First-principles data

compound & symmetry & case & theory & result \\
\hline
orthorhombic Al$_{2}$InPAs$_{2}$ & Imm2 & (100) face, 6.1 Å thick film & HSE06@PBE & EA 4.63 eV \\
cubic ZnMg$_{3}$O$_{4}$ & Pm$\bar{3}$m & Cu$_{Zn}$ defect, site fraction 1/4 & HSE & theoretical max. energy gap near E$_{F}$ 1.974 eV; theoretical energy gap between occupied and unoccupied states 0.666 eV \\